When Cd<sub>2</sub>Zn<sub>2</sub>S<sub>3</sub>Se [P3m1] is calculated with DFT (PBEsol) (remark: without LO-TO splitting), the highest-frequency Γ mode without LO–TO splitting is 328 cm⁻¹.